Computed values

| Compound | Space group | System | Functional | Average distance from each atom to its closest neighbor [Å] | Slab thickness between the outermost nuclei [Å] | Shortest interatomic contact [Å] |
|---|---|---|---|---|---|---|
| CuAu-I-type NiMn(110) surface | - | t$_{film}$ = 6.1 Å | PBE | 2.481 | 4.170 | 2.429 |
| Al2O3 | R3m | (11-20) surface, 6.0 Å film | r2SCAN | 1.771 | 4.947 | 1.679 |
| monoclinic Cd$_2$ZnSSe$_2$(010) surface | Cm | t$_{film}$ = 6.3 Å | PBE | 2.442 | 4.654 | 2.273 |
| tetragonal BaRhAgAs$_2$(100) surface | I$\bar{4}$m2 | t$_{film}$ = 4.4 Å | PBE | 2.589 | 4.634 | 2.400 |